Relaxed structures from a DFT study of these cases:
- HfCl4 adsorbed on hydroxylated rutile SnO2(110), with 4.7 terminal OH and 4.7 bridging OH per nm²
- the reaction O-H* + HfCl4 → O-HfCl3* + HCl on hydroxylated rutile SnO2(110), with 4.7 terminal OH and 4.7 bridging OH per nm²

They can include metastable forms and reference structures, such as a clean host or a free molecule. Learned potentials proposed many of the starting structures, and made any amorphous part.

A slab (Cl4H24HfO108Sn48), relaxed in r2SCAN+rVV10 with the first 90 atoms held:
185
Lattice="11.7086 0 0 4.0184 10.9974 0 0 0 32.5" pbc="T T F"
H 0.828 0.143 6.003
H 3.453 1.976 6.006
H 6.062 3.806 6
H 8.692 5.643 6.003
H 11.317 7.475 6.007
H 13.927 9.304 6.001
O 2.922 1.295 6.444
O 5.537 3.125 6.444
O 8.164 4.962 6.444
O 10.786 6.794 6.445
O 13.402 8.622 6.445
O 4.319 10.459 6.444
H 6.565 1.755 6.693
H 9.187 3.588 6.692
H 11.807 5.422 6.694
H 2.718 7.256 6.695
H 5.341 9.089 6.694
H 7.963 10.921 6.693
O 7.095 1.01 7.107
O 9.716 2.843 7.107
O 12.337 4.676 7.109
O 3.249 6.51 7.108
O 5.871 8.343 7.108
O 8.492 10.176 7.108
O 9.669 0.12 8.24
O 12.29 1.953 8.241
O 3.202 3.786 8.242
O 5.824 5.618 8.24
O 8.445 7.452 8.241
O 11.066 9.284 8.242
Sn 2.659 1.777 8.392
Sn 5.279 3.61 8.392
Sn 7.901 5.443 8.391
Sn 10.522 7.275 8.392
Sn 13.143 9.109 8.392
Sn 4.056 10.942 8.392
Sn 8.5 1.793 8.464
Sn 11.122 3.626 8.466
Sn 2.034 5.459 8.466
Sn 4.655 7.292 8.465
Sn 7.277 9.125 8.466
Sn 9.898 10.958 8.466
O 4.719 1.633 8.638
O 7.339 3.466 8.635
O 9.961 5.299 8.638
O 12.582 7.132 8.638
O 3.494 8.965 8.635
O 6.116 10.798 8.637
O 7.262 0.776 9.745
O 9.883 2.609 9.745
O 12.504 4.442 9.746
O 3.417 6.274 9.746
O 6.038 8.107 9.745
O 8.659 9.94 9.746
O 11.658 0.071 10.449
O 5.192 3.738 10.449
O 7.813 5.57 10.449
O 2.571 1.904 10.45
O 10.434 7.403 10.45
O 13.056 9.236 10.45
Sn 1.314 0.911 11.747
O 5.114 1.058 11.712
Sn 3.936 2.744 11.747
O 7.735 2.891 11.712
Sn 6.556 4.577 11.747
O 10.356 4.724 11.713
Sn 9.178 6.41 11.747
O 12.977 6.557 11.713
Sn 11.799 8.243 11.747
O 3.89 8.39 11.713
Sn 14.42 10.076 11.748
O 6.511 10.223 11.714
Sn 7.173 0.904 11.802
Sn 9.794 2.737 11.802
Sn 12.415 4.57 11.802
Sn 3.328 6.403 11.802
Sn 5.949 8.236 11.802
Sn 8.57 10.069 11.802
O 9.226 0.759 11.857
O 11.847 2.592 11.857
O 2.76 4.425 11.858
O 5.381 6.258 11.858
O 8.002 8.091 11.858
O 10.623 9.924 11.857
O 2.657 1.782 13.054
O 5.278 3.615 13.054
O 7.899 5.448 13.054
O 10.52 7.28 13.054
O 13.141 9.114 13.054
O 4.054 10.947 13.054
O 9.749 2.795 13.849
O 12.372 4.631 13.846
O 3.284 6.467 13.845
O 5.907 8.301 13.847
O 7.13 0.965 13.851
O 8.53 10.132 13.851
Sn 11.701 0.014 15.102
O 9.647 0.157 15.073
Sn 2.611 1.846 15.099
O 12.268 1.995 15.063
Sn 5.234 3.675 15.099
O 3.178 3.827 15.063
Sn 7.855 5.513 15.095
Sn 13.71 5.508 15.148
O 5.798 5.659 15.058
Sn 4.627 7.342 15.146
Sn 10.475 7.344 15.098
O 8.42 7.497 15.057
Sn 13.095 9.176 15.101
O 11.04 9.323 15.067
Sn 5.846 0.009 15.167
O 4.666 1.693 15.177
Sn 8.466 1.84 15.169
O 7.291 3.529 15.178
Sn 11.089 3.678 15.156
O 9.912 5.362 15.169
O 12.533 7.192 15.174
O 3.447 9.025 15.183
Sn 7.245 9.176 15.156
O 6.067 10.859 15.174
O 9.831 2.703 16.449
O 3.352 6.378 16.445
O 7.195 0.855 16.46
O 12.447 4.546 16.454
O 5.964 8.209 16.457
O 8.572 10.043 16.467
O 7.787 5.63 17.142
O 11.663 0.091 17.161
O 2.546 1.926 17.16
O 5.161 3.768 17.152
O 10.414 7.43 17.154
O 13.042 9.244 17.16
O 5.077 1.122 18.33
O 7.686 2.941 18.265
O 10.325 4.778 18.289
Sn 3.906 2.777 18.431
Sn 6.55 4.604 18.41
Sn 9.159 6.441 18.437
O 12.972 6.631 18.357
Sn 11.761 8.279 18.439
O 3.857 8.44 18.42
Sn 14.389 10.127 18.42
O 6.442 10.248 18.396
O 9.213 0.803 18.526
Sn 1.291 0.957 18.453
Sn 7.14 0.953 18.54
Sn 9.754 2.796 18.514
Sn 12.374 4.639 18.519
Sn 3.303 6.452 18.492
Sn 5.915 8.267 18.517
Sn 8.522 10.129 18.534
O 11.845 2.64 18.621
O 2.739 4.45 18.611
O 5.366 6.273 18.568
O 7.983 8.11 18.625
O 10.576 9.933 18.589
O 13.075 9.216 19.737
O 11.668 0.051 19.751
O 2.688 1.745 19.811
O 5.307 3.582 19.759
O 7.939 5.402 19.77
O 10.556 7.238 19.801
H 3.194 1.004 20.25
H 8.444 4.67 20.228
H 11.086 6.512 20.237
O 7.116 1.104 20.523
O 9.5 3.241 20.456
O 12.206 5.148 20.468
O 8.138 10.463 20.485
H 5.124 4.1 20.583
O 3.273 6.605 20.55
O 5.725 8.263 20.578
H 4.069 10.643 20.643
H 13.379 9.04 20.653
H 6.526 1.828 20.766
H 8.996 2.534 20.888
H 2.5 6.124 20.898
H 11.777 4.464 20.999
H 6.471 8.743 20.978
H 8.949 10.58 20.999
Cl 5.749 5.26 22.14
Cl 14.874 9.478 22.141
Hf 4.513 7.361 22.197
Cl 2.871 6.452 23.623
Cl 6.081 8.364 23.639

A slab (Cl4H24HfO108Sn48), relaxed in r2SCAN+rVV10 with the first 90 atoms held:
185
Lattice="11.7086 0 0 4.0184 10.9974 0 0 0 32.5" pbc="T T F"
H 0.828 0.143 6.003
H 3.453 1.976 6.006
H 6.062 3.806 6
H 8.692 5.643 6.003
H 11.317 7.475 6.007
H 13.927 9.304 6.001
O 2.922 1.295 6.444
O 5.537 3.125 6.444
O 8.164 4.962 6.444
O 10.786 6.794 6.445
O 13.402 8.622 6.445
O 4.319 10.459 6.444
H 6.565 1.755 6.693
H 9.187 3.588 6.692
H 11.807 5.422 6.694
H 2.718 7.256 6.695
H 5.341 9.089 6.694
H 7.963 10.921 6.693
O 7.095 1.01 7.107
O 9.716 2.843 7.107
O 12.337 4.676 7.109
O 3.249 6.51 7.108
O 5.871 8.343 7.108
O 8.492 10.176 7.108
O 9.669 0.12 8.24
O 12.29 1.953 8.241
O 3.202 3.786 8.242
O 5.824 5.618 8.24
O 8.445 7.452 8.241
O 11.066 9.284 8.242
Sn 2.659 1.777 8.392
Sn 5.279 3.61 8.392
Sn 7.901 5.443 8.391
Sn 10.522 7.275 8.392
Sn 13.143 9.109 8.392
Sn 4.056 10.942 8.392
Sn 8.5 1.793 8.464
Sn 11.122 3.626 8.466
Sn 2.034 5.459 8.466
Sn 4.655 7.292 8.465
Sn 7.277 9.125 8.466
Sn 9.898 10.958 8.466
O 4.719 1.633 8.638
O 7.339 3.466 8.635
O 9.961 5.299 8.638
O 12.582 7.132 8.638
O 3.494 8.965 8.635
O 6.116 10.798 8.637
O 7.262 0.776 9.745
O 9.883 2.609 9.745
O 12.504 4.442 9.746
O 3.417 6.274 9.746
O 6.038 8.107 9.745
O 8.659 9.94 9.746
O 11.658 0.071 10.449
O 5.192 3.738 10.449
O 7.813 5.57 10.449
O 2.571 1.904 10.45
O 10.434 7.403 10.45
O 13.056 9.236 10.45
Sn 1.314 0.911 11.747
O 5.114 1.058 11.712
Sn 3.936 2.744 11.747
O 7.735 2.891 11.712
Sn 6.556 4.577 11.747
O 10.356 4.724 11.713
Sn 9.178 6.41 11.747
O 12.977 6.557 11.713
Sn 11.799 8.243 11.747
O 3.89 8.39 11.713
Sn 14.42 10.076 11.748
O 6.511 10.223 11.714
Sn 7.173 0.904 11.802
Sn 9.794 2.737 11.802
Sn 12.415 4.57 11.802
Sn 3.328 6.403 11.802
Sn 5.949 8.236 11.802
Sn 8.57 10.069 11.802
O 9.226 0.759 11.857
O 11.847 2.592 11.857
O 2.76 4.425 11.858
O 5.381 6.258 11.858
O 8.002 8.091 11.858
O 10.623 9.924 11.857
O 2.657 1.782 13.054
O 5.278 3.615 13.054
O 7.899 5.448 13.054
O 10.52 7.28 13.054
O 13.141 9.114 13.054
O 4.054 10.947 13.054
O 7.125 0.975 13.846
O 9.748 2.806 13.85
O 12.367 4.635 13.846
O 3.283 6.471 13.847
O 5.9 8.302 13.847
O 8.523 10.138 13.846
O 9.642 0.164 15.042
O 11.04 9.331 15.048
Sn 11.695 0.016 15.103
Sn 2.608 1.85 15.097
Sn 8.468 1.843 15.149
O 12.261 1.995 15.056
Sn 5.234 3.682 15.105
O 3.182 3.827 15.059
Sn 7.851 5.515 15.103
O 5.8 5.661 15.054
Sn 10.472 7.349 15.097
O 8.416 7.494 15.053
Sn 7.24 9.176 15.149
Sn 13.096 9.182 15.101
Sn 5.849 0.014 15.15
O 4.67 1.697 15.188
O 7.291 3.529 15.191
Sn 11.084 3.677 15.162
O 9.907 5.362 15.178
Sn 13.71 5.51 15.152
O 12.531 7.197 15.184
Sn 4.623 7.344 15.159
O 3.445 9.028 15.18
O 6.063 10.862 15.183
O 12.451 4.516 16.441
O 3.371 6.344 16.447
O 8.598 10.033 16.443
O 7.203 0.874 16.455
O 9.806 2.688 16.464
O 5.987 8.195 16.454
O 10.383 7.468 17.145
O 11.608 0.131 17.159
O 2.543 1.943 17.153
O 5.178 3.781 17.171
O 7.774 5.61 17.167
O 13.015 9.316 17.152
O 10.3 4.783 18.219
O 12.935 6.615 18.239
O 5.092 1.127 18.331
O 3.839 8.444 18.259
O 6.482 10.286 18.296
Sn 1.284 0.951 18.435
Sn 3.896 2.793 18.427
O 7.668 2.92 18.436
Sn 9.155 6.453 18.435
Sn 11.777 8.275 18.417
Sn 7.139 0.941 18.513
Sn 9.759 2.805 18.526
Sn 6.529 4.629 18.462
Sn 12.358 4.644 18.499
Sn 3.284 6.463 18.506
Sn 5.898 8.308 18.519
Sn 8.528 10.125 18.489
Sn 14.393 10.113 18.454
O 11.836 2.626 18.616
O 2.715 4.46 18.611
O 5.367 6.307 18.631
O 10.602 9.945 18.58
O 9.196 0.796 18.671
O 7.981 8.126 18.653
O 2.669 1.774 19.792
O 5.198 3.703 19.754
O 7.93 5.424 19.811
O 10.559 7.24 19.781
O 13.162 9.061 19.784
O 4.098 10.902 19.788
H 11.097 6.493 20.196
H 13.685 8.327 20.222
H 4.623 10.16 20.222
H 3.184 1.091 20.287
H 8.447 4.718 20.284
O 9.659 3.378 20.445
O 12.086 5.137 20.435
O 3.032 6.94 20.449
O 8.412 10.634 20.45
O 5.628 8.788 20.458
H 5.869 0.474 20.638
O 6.768 0.917 20.591
H 5.259 3.397 20.693
H 11.487 4.486 20.837
H 2.532 6.256 20.916
H 5.1 8.111 20.907
H 8.085 9.935 21.03
H 9.675 2.648 21.086
Cl 9.444 0.653 22.103
Cl 4.945 2.4 22.446
Hf 7.228 1.453 22.546
Cl 8.029 3.506 23.341
Cl 10.683 10.87 24.135

A slab (Cl4H24HfO108Sn48), relaxed in r2SCAN+rVV10 with the first 90 atoms held:
185
Lattice="11.7086 0 0 4.0184 10.9974 0 0 0 32.5" pbc="T T F"
H 0.828 0.143 6.003
H 3.453 1.976 6.006
H 6.062 3.806 6
H 8.692 5.643 6.003
H 11.317 7.475 6.007
H 13.927 9.304 6.001
O 2.922 1.295 6.444
O 5.537 3.125 6.444
O 8.164 4.962 6.444
O 10.786 6.794 6.445
O 13.402 8.622 6.445
O 4.319 10.459 6.444
H 6.565 1.755 6.693
H 9.187 3.588 6.692
H 11.807 5.422 6.694
H 2.718 7.256 6.695
H 5.341 9.089 6.694
H 7.963 10.921 6.693
O 7.095 1.01 7.107
O 9.716 2.843 7.107
O 12.337 4.676 7.109
O 3.249 6.51 7.108
O 5.871 8.343 7.108
O 8.492 10.176 7.108
O 9.669 0.12 8.24
O 12.29 1.953 8.241
O 3.202 3.786 8.242
O 5.824 5.618 8.24
O 8.445 7.452 8.241
O 11.066 9.284 8.242
Sn 2.659 1.777 8.392
Sn 5.279 3.61 8.392
Sn 7.901 5.443 8.391
Sn 10.522 7.275 8.392
Sn 13.143 9.109 8.392
Sn 4.056 10.942 8.392
Sn 8.5 1.793 8.464
Sn 11.122 3.626 8.466
Sn 2.034 5.459 8.466
Sn 4.655 7.292 8.465
Sn 7.277 9.125 8.466
Sn 9.898 10.958 8.466
O 4.719 1.633 8.638
O 7.339 3.466 8.635
O 9.961 5.299 8.638
O 12.582 7.132 8.638
O 3.494 8.965 8.635
O 6.116 10.798 8.637
O 7.262 0.776 9.745
O 9.883 2.609 9.745
O 12.504 4.442 9.746
O 3.417 6.274 9.746
O 6.038 8.107 9.745
O 8.659 9.94 9.746
O 11.658 0.071 10.449
O 5.192 3.738 10.449
O 7.813 5.57 10.449
O 2.571 1.904 10.45
O 10.434 7.403 10.45
O 13.056 9.236 10.45
Sn 1.314 0.911 11.747
O 5.114 1.058 11.712
Sn 3.936 2.744 11.747
O 7.735 2.891 11.712
Sn 6.556 4.577 11.747
O 10.356 4.724 11.713
Sn 9.178 6.41 11.747
O 12.977 6.557 11.713
Sn 11.799 8.243 11.747
O 3.89 8.39 11.713
Sn 14.42 10.076 11.748
O 6.511 10.223 11.714
Sn 7.173 0.904 11.802
Sn 9.794 2.737 11.802
Sn 12.415 4.57 11.802
Sn 3.328 6.403 11.802
Sn 5.949 8.236 11.802
Sn 8.57 10.069 11.802
O 9.226 0.759 11.857
O 11.847 2.592 11.857
O 2.76 4.425 11.858
O 5.381 6.258 11.858
O 8.002 8.091 11.858
O 10.623 9.924 11.857
O 2.657 1.782 13.054
O 5.278 3.615 13.054
O 7.899 5.448 13.054
O 10.52 7.28 13.054
O 13.141 9.114 13.054
O 4.054 10.947 13.054
O 12.364 4.622 13.843
O 3.285 6.465 13.837
O 5.915 8.301 13.847
O 8.532 10.128 13.849
O 7.137 0.964 13.851
O 9.75 2.795 13.852
Sn 11.701 0.008 15.107
O 9.649 0.155 15.076
Sn 2.613 1.844 15.094
O 12.264 1.99 15.073
Sn 5.235 3.678 15.095
O 3.177 3.829 15.056
Sn 7.857 5.506 15.106
Sn 13.706 5.506 15.129
O 5.803 5.662 15.057
Sn 4.628 7.341 15.13
Sn 10.476 7.345 15.102
O 8.419 7.488 15.075
Sn 13.098 9.176 15.105
O 11.045 9.324 15.074
Sn 5.848 0.013 15.164
O 4.67 1.696 15.163
Sn 8.474 1.842 15.172
O 7.292 3.528 15.179
Sn 11.082 3.669 15.167
O 9.911 5.361 15.179
O 12.535 7.193 15.167
O 3.447 9.02 15.174
Sn 7.25 9.176 15.161
O 6.067 10.854 15.172
O 12.428 4.572 16.438
O 3.348 6.382 16.423
O 7.198 0.875 16.454
O 9.819 2.708 16.474
O 5.957 8.197 16.457
O 8.596 10.023 16.455
O 2.558 1.925 17.138
O 5.173 3.784 17.144
O 11.654 0.056 17.17
O 7.789 5.6 17.173
O 10.429 7.422 17.164
O 13.054 9.234 17.172
O 5.074 1.105 18.23
O 6.463 10.267 18.329
Sn 1.302 0.955 18.428
Sn 3.924 2.765 18.414
O 7.721 2.965 18.358
Sn 6.528 4.599 18.443
O 10.31 4.782 18.353
Sn 9.156 6.449 18.44
O 12.966 6.621 18.368
Sn 11.771 8.283 18.448
O 9.181 0.773 18.549
Sn 7.129 0.968 18.521
O 11.87 2.642 18.521
O 2.746 4.435 18.527
Sn 12.374 4.624 18.489
Sn 3.298 6.425 18.457
Sn 5.911 8.29 18.505
O 3.827 8.409 18.457
Sn 8.531 10.134 18.529
Sn 14.385 10.117 18.457
Sn 9.777 2.776 18.57
O 5.336 6.27 18.618
O 8.001 8.127 18.604
O 10.605 9.945 18.597
O 11.695 0.05 19.736
O 2.684 1.776 19.78
O 5.299 3.565 19.788
O 7.863 5.488 19.8
O 10.547 7.251 19.816
O 13.089 9.19 19.8
H 5.831 2.823 20.215
H 3.17 1.073 20.288
H 11.053 6.531 20.266
O 6.823 1.428 20.454
O 9.901 2.935 20.531
O 12.281 5.059 20.471
O 5.854 8.439 20.471
O 8.422 10.681 20.458
H 7.494 5.967 20.558
O 2.928 6.345 20.552
H 13.468 8.817 20.622
H 4.204 10.976 20.698
H 6.226 0.768 20.845
H 2.13 5.781 20.755
H 9.155 2.517 20.978
H 11.835 4.358 20.971
H 8.151 9.998 21.088
H 3.647 6.203 21.226
Hf 5.481 8.594 22.276
Cl 1.492 0.052 22.386
Cl 14.756 8.828 22.503
Cl 5.193 6.148 22.557
Cl 7.649 8.499 23.257

A slab (Cl4H24HfO108Sn48), relaxed in r2SCAN+rVV10 with the first 90 atoms held:
185
Lattice="11.7086 0 0 4.0184 10.9974 0 0 0 32.5" pbc="T T F"
H 0.828 0.143 6.003
H 3.453 1.976 6.006
H 6.062 3.806 6
H 8.692 5.643 6.003
H 11.317 7.475 6.007
H 13.927 9.304 6.001
O 2.922 1.295 6.444
O 5.537 3.125 6.444
O 8.164 4.962 6.444
O 10.786 6.794 6.445
O 13.402 8.622 6.445
O 4.319 10.459 6.444
H 6.565 1.755 6.693
H 9.187 3.588 6.692
H 11.807 5.422 6.694
H 2.718 7.256 6.695
H 5.341 9.089 6.694
H 7.963 10.921 6.693
O 7.095 1.01 7.107
O 9.716 2.843 7.107
O 12.337 4.676 7.109
O 3.249 6.51 7.108
O 5.871 8.343 7.108
O 8.492 10.176 7.108
O 9.669 0.12 8.24
O 12.29 1.953 8.241
O 3.202 3.786 8.242
O 5.824 5.618 8.24
O 8.445 7.452 8.241
O 11.066 9.284 8.242
Sn 2.659 1.777 8.392
Sn 5.279 3.61 8.392
Sn 7.901 5.443 8.391
Sn 10.522 7.275 8.392
Sn 13.143 9.109 8.392
Sn 4.056 10.942 8.392
Sn 8.5 1.793 8.464
Sn 11.122 3.626 8.466
Sn 2.034 5.459 8.466
Sn 4.655 7.292 8.465
Sn 7.277 9.125 8.466
Sn 9.898 10.958 8.466
O 4.719 1.633 8.638
O 7.339 3.466 8.635
O 9.961 5.299 8.638
O 12.582 7.132 8.638
O 3.494 8.965 8.635
O 6.116 10.798 8.637
O 7.262 0.776 9.745
O 9.883 2.609 9.745
O 12.504 4.442 9.746
O 3.417 6.274 9.746
O 6.038 8.107 9.745
O 8.659 9.94 9.746
O 11.658 0.071 10.449
O 5.192 3.738 10.449
O 7.813 5.57 10.449
O 2.571 1.904 10.45
O 10.434 7.403 10.45
O 13.056 9.236 10.45
Sn 1.314 0.911 11.747
O 5.114 1.058 11.712
Sn 3.936 2.744 11.747
O 7.735 2.891 11.712
Sn 6.556 4.577 11.747
O 10.356 4.724 11.713
Sn 9.178 6.41 11.747
O 12.977 6.557 11.713
Sn 11.799 8.243 11.747
O 3.89 8.39 11.713
Sn 14.42 10.076 11.748
O 6.511 10.223 11.714
Sn 7.173 0.904 11.802
Sn 9.794 2.737 11.802
Sn 12.415 4.57 11.802
Sn 3.328 6.403 11.802
Sn 5.949 8.236 11.802
Sn 8.57 10.069 11.802
O 9.226 0.759 11.857
O 11.847 2.592 11.857
O 2.76 4.425 11.858
O 5.381 6.258 11.858
O 8.002 8.091 11.858
O 10.623 9.924 11.857
O 2.657 1.782 13.054
O 5.278 3.615 13.054
O 7.899 5.448 13.054
O 10.52 7.28 13.054
O 13.141 9.114 13.054
O 4.054 10.947 13.054
O 7.136 0.966 13.85
O 3.282 6.464 13.845
O 5.905 8.298 13.845
O 8.529 10.131 13.846
O 9.754 2.796 13.852
O 12.371 4.626 13.85
Sn 11.701 0.012 15.099
O 9.645 0.154 15.076
Sn 2.614 1.847 15.098
O 12.269 1.994 15.074
Sn 5.233 3.677 15.098
O 3.178 3.828 15.06
Sn 7.858 5.508 15.098
O 5.799 5.659 15.06
Sn 4.621 7.337 15.144
Sn 10.476 7.346 15.099
O 8.42 7.494 15.065
Sn 7.246 9.176 15.149
Sn 13.094 9.174 15.102
O 11.04 9.326 15.061
Sn 5.847 0.012 15.153
O 4.669 1.694 15.169
Sn 8.472 1.842 15.171
O 7.288 3.525 15.18
Sn 11.09 3.677 15.174
O 9.915 5.365 15.172
Sn 13.71 5.508 15.151
O 12.533 7.193 15.171
O 3.444 9.023 15.182
O 6.069 10.858 15.171
O 5.962 8.206 16.44
O 7.183 0.862 16.456
O 9.823 2.701 16.46
O 12.447 4.565 16.462
O 3.347 6.379 16.456
O 8.588 10.037 16.456
O 7.797 5.6 17.146
O 11.658 0.077 17.153
O 2.569 1.925 17.154
O 5.154 3.768 17.153
O 10.426 7.443 17.16
O 13.027 9.233 17.165
O 5.075 1.1 18.339
O 7.7 2.946 18.315
O 10.311 4.777 18.276
O 6.443 10.256 18.34
Sn 1.29 0.959 18.428
Sn 3.911 2.771 18.444
Sn 6.538 4.597 18.415
Sn 9.162 6.438 18.428
O 12.985 6.63 18.413
O 3.851 8.436 18.421
Sn 14.382 10.12 18.415
O 9.191 0.78 18.502
Sn 7.14 0.958 18.522
O 11.867 2.641 18.541
Sn 9.767 2.788 18.545
Sn 12.372 4.636 18.53
Sn 3.314 6.443 18.518
Sn 5.914 8.275 18.483
Sn 11.765 8.272 18.462
Sn 8.515 10.123 18.52
O 2.747 4.449 18.636
O 5.369 6.278 18.553
O 7.988 8.116 18.585
O 10.576 9.94 18.677
O 11.676 0.04 19.727
O 7.903 5.436 19.731
O 2.673 1.739 19.804
O 5.288 3.591 19.782
O 10.548 7.223 19.811
O 13.068 9.23 19.764
H 11.07 6.471 20.23
H 3.155 1.002 20.262
H 5.78 2.925 20.315
O 6.991 1.43 20.474
O 9.853 2.955 20.508
O 12.107 5.082 20.474
O 5.794 8.362 20.538
O 8.019 10.384 20.474
H 7.546 5.721 20.607
O 3.407 6.627 20.584
H 13.454 8.961 20.628
H 4.038 10.711 20.649
H 9.031 2.643 20.908
H 11.566 4.399 20.902
H 6.505 8.955 20.854
H 2.726 6.075 21.004
H 7.086 0.695 21.088
H 8.747 10.347 21.103
Cl 14.846 9.447 22.141
Cl 6.221 5.574 22.161
Hf 4.684 7.464 22.191
Cl 6.109 8.718 23.595
Cl 3.211 6.348 23.654

A slab (Cl4H24HfO108Sn48), relaxed in r2SCAN+rVV10 with the first 90 atoms held:
185
Lattice="11.7086 0 0 4.0184 10.9974 0 0 0 32.5" pbc="T T F"
H 0.828 0.143 6.003
H 3.453 1.976 6.006
H 6.062 3.806 6
H 8.692 5.643 6.003
H 11.317 7.475 6.007
H 13.927 9.304 6.001
O 2.922 1.295 6.444
O 5.537 3.125 6.444
O 8.164 4.962 6.444
O 10.786 6.794 6.445
O 13.402 8.622 6.445
O 4.319 10.459 6.444
H 6.565 1.755 6.693
H 9.187 3.588 6.692
H 11.807 5.422 6.694
H 2.718 7.256 6.695
H 5.341 9.089 6.694
H 7.963 10.921 6.693
O 7.095 1.01 7.107
O 9.716 2.843 7.107
O 12.337 4.676 7.109
O 3.249 6.51 7.108
O 5.871 8.343 7.108
O 8.492 10.176 7.108
O 9.669 0.12 8.24
O 12.29 1.953 8.241
O 3.202 3.786 8.242
O 5.824 5.618 8.24
O 8.445 7.452 8.241
O 11.066 9.284 8.242
Sn 2.659 1.777 8.392
Sn 5.279 3.61 8.392
Sn 7.901 5.443 8.391
Sn 10.522 7.275 8.392
Sn 13.143 9.109 8.392
Sn 4.056 10.942 8.392
Sn 8.5 1.793 8.464
Sn 11.122 3.626 8.466
Sn 2.034 5.459 8.466
Sn 4.655 7.292 8.465
Sn 7.277 9.125 8.466
Sn 9.898 10.958 8.466
O 4.719 1.633 8.638
O 7.339 3.466 8.635
O 9.961 5.299 8.638
O 12.582 7.132 8.638
O 3.494 8.965 8.635
O 6.116 10.798 8.637
O 7.262 0.776 9.745
O 9.883 2.609 9.745
O 12.504 4.442 9.746
O 3.417 6.274 9.746
O 6.038 8.107 9.745
O 8.659 9.94 9.746
O 11.658 0.071 10.449
O 5.192 3.738 10.449
O 7.813 5.57 10.449
O 2.571 1.904 10.45
O 10.434 7.403 10.45
O 13.056 9.236 10.45
Sn 1.314 0.911 11.747
O 5.114 1.058 11.712
Sn 3.936 2.744 11.747
O 7.735 2.891 11.712
Sn 6.556 4.577 11.747
O 10.356 4.724 11.713
Sn 9.178 6.41 11.747
O 12.977 6.557 11.713
Sn 11.799 8.243 11.747
O 3.89 8.39 11.713
Sn 14.42 10.076 11.748
O 6.511 10.223 11.714
Sn 7.173 0.904 11.802
Sn 9.794 2.737 11.802
Sn 12.415 4.57 11.802
Sn 3.328 6.403 11.802
Sn 5.949 8.236 11.802
Sn 8.57 10.069 11.802
O 9.226 0.759 11.857
O 11.847 2.592 11.857
O 2.76 4.425 11.858
O 5.381 6.258 11.858
O 8.002 8.091 11.858
O 10.623 9.924 11.857
O 2.657 1.782 13.054
O 5.278 3.615 13.054
O 7.899 5.448 13.054
O 10.52 7.28 13.054
O 13.141 9.114 13.054
O 4.054 10.947 13.054
O 7.126 0.976 13.849
O 12.366 4.635 13.847
O 3.282 6.471 13.847
O 5.899 8.302 13.845
O 8.526 10.14 13.846
O 9.746 2.804 13.852
O 9.642 0.164 15.043
O 11.041 9.331 15.049
Sn 11.694 0.017 15.101
Sn 2.608 1.85 15.097
O 12.261 1.996 15.055
Sn 5.232 3.683 15.105
O 3.18 3.827 15.055
Sn 7.851 5.515 15.102
O 5.799 5.661 15.053
Sn 10.472 7.349 15.096
O 8.416 7.495 15.051
Sn 7.241 9.177 15.143
Sn 13.095 9.182 15.1
Sn 5.852 0.016 15.155
O 4.67 1.697 15.189
Sn 8.467 1.842 15.157
O 7.289 3.529 15.195
Sn 11.083 3.677 15.162
O 9.907 5.362 15.178
Sn 13.709 5.509 15.151
O 12.531 7.197 15.184
Sn 4.623 7.343 15.158
O 3.445 9.028 15.181
O 6.063 10.862 15.182
O 12.452 4.514 16.443
O 3.37 6.343 16.446
O 5.989 8.193 16.45
O 8.597 10.033 16.439
O 7.206 0.873 16.467
O 9.807 2.691 16.467
O 10.384 7.465 17.144
O 11.607 0.136 17.156
O 2.541 1.949 17.154
O 5.169 3.785 17.17
O 7.774 5.613 17.165
O 13.014 9.317 17.153
O 10.303 4.785 18.223
O 12.936 6.615 18.24
O 5.094 1.13 18.326
O 3.838 8.445 18.253
O 6.478 10.286 18.281
Sn 1.283 0.953 18.432
Sn 3.899 2.789 18.432
O 7.669 2.922 18.439
Sn 9.154 6.455 18.436
Sn 11.776 8.276 18.417
Sn 14.394 10.115 18.449
Sn 7.14 0.941 18.538
Sn 9.756 2.812 18.529
Sn 6.528 4.63 18.454
Sn 12.362 4.643 18.499
Sn 3.284 6.464 18.505
Sn 5.898 8.31 18.512
Sn 8.526 10.126 18.48
O 11.835 2.627 18.627
O 2.721 4.458 18.623
O 5.365 6.309 18.628
O 10.595 9.938 18.573
O 9.203 0.801 18.68
O 7.981 8.129 18.652
O 2.681 1.753 19.796
O 5.206 3.707 19.766
O 7.925 5.43 19.806
O 10.559 7.24 19.781
O 13.163 9.065 19.785
O 4.105 10.895 19.784
H 3.199 1.026 20.233
H 11.097 6.494 20.196
H 13.69 8.327 20.214
H 4.632 10.147 20.209
H 8.433 4.719 20.28
O 12.092 5.133 20.437
O 3.028 6.949 20.447
O 8.375 10.666 20.43
O 9.658 3.396 20.455
O 5.62 8.787 20.452
H 5.936 0.384 20.645
O 6.804 0.872 20.601
H 5.522 3.377 20.638
H 11.487 4.484 20.832
H 2.52 6.268 20.911
H 5.091 8.106 20.893
H 8.114 9.959 21.034
H 9.646 2.652 21.076
Cl 9.624 0.652 22.077
Cl 6.434 3.25 22.497
Hf 7.387 1.049 22.684
Cl 10.105 10.141 23.063
Cl 7.872 1.435 24.94
